β-GaSe (P6_3/mmc)
functional: optB86b-vdW
remark: doubtful: it includes the strain energy of another functional's geometry
E_form: -0.6 eV atom⁻¹
measured: GaSe (phase not stated): formation enthalpy = -35 kcal/mol (298 K, combustion calorimetry)

Nb8Mn2Cu5 (P42/mnm)
functional: DFT-PBE
E_form: 0.1 eV atom⁻¹

CaPbHf2O6 (P4mm)
functional: DFT-PBEsol
remark: doubtful
E_form: -3.0 eV atom⁻¹

Pt4Co2Ge3 (Amm2)
functional: optB88-vdW
remark: doubtful: it includes the strain energy of another functional's geometry
E_form: -0.2 eV atom⁻¹